First-principles data

HSEsol predicts that Zn$_2$Au$_5$Pt (space group R3m) (mid pair) (remark: doubtful: it includes the strain energy of another functional's geometry) has an interaction energy of the pair (negative for attraction) of 0.245 eV.
HSE12s predicts that Ga$_4$Mo$_7$TaC$_4$ (space group P-6m2) (mid pair) (remark: doubtful: it includes the strain energy of another functional's geometry) has an interaction energy of the pair (negative for attraction) of -0.088 eV.
DFT (r2SCAN) gives Sn5PbSiO8 (space group Imm2) (far pair) (remark: doubtful: the cells may differ in a second way, such as a distortion that only some of them made, so their differences needn't come from the stated change) an interaction energy of the pair (negative for attraction) of -0.085 eV.
DFT (LDA) gives ordered La$_4$SbSe$_{2.5}$S$_{0.5}$ (space group Fmmm) (two solute atoms near each other) (remark: doubtful: it includes the strain energy of another functional's geometry) an interaction energy of the pair (negative for attraction) of -0.011 eV.